Simulation summary

According to DFT-LDA, vanadium(III) nitride (P6̄2m) (using the TiN cell parameters) has a density of states within about 0.2 eV of the Fermi energy of 0.390 states/eV per atom. At the DFT (PBEsol) level, Sn3Ge5 (P-4m2) (+1.5% biaxial strain in the (110) plane) shows a density of states within about 0.2 eV of the Fermi energy of 0.076 states/eV per atom, an energy relative to the unstrained structure of 3.436 meV/atom and a direction-averaged in-plane stress σ_ip (positive for tension) of 1.312 GPa. At the HSE06 hybrid DFT level, Au2 Rh1 Y1 (P4/mmm) shows a density of states within about 0.2 eV of the Fermi energy of 0.112 states/eV per atom. According to r2SCAN+SOC, N1 Nb3 (P6̄m2) (using the Re₃N cell parameters) has a density of states within about 0.2 eV of the Fermi energy of 0.716 states/eV per atom and an average v_F of 3.953 10⁵ m/s. According to r2SCAN meta-GGA, CV2 (P-3m1) (+1% uniaxial strain along [0001]) has a density of states within about 0.2 eV of the Fermi energy of 0.409 states/eV per atom, an average v_F of 2.306 10⁵ m/s, an energy relative to the unstrained structure of 1.426 meV/atom and a stress along the uniaxial loading direction (positive for tension) of 4.304 GPa. At the HSE06 hybrid DFT level, Cu1 Sn1 Zr6 (Pm3̄) shows a density of states within about 0.2 eV of the Fermi energy of 0.551 states/eV per atom. According to DFT-LDA, Sb3GaN2As2 (Amm2) has a density of states within about 0.2 eV of the Fermi energy of 0.203 states/eV per atom. According to WC, Ag1 Sr2 Zn1 (Amm2) has a density of states within about 0.2 eV of the Fermi energy of 0.660 states/eV per atom and an average v_F of 4.341 10⁵ m/s.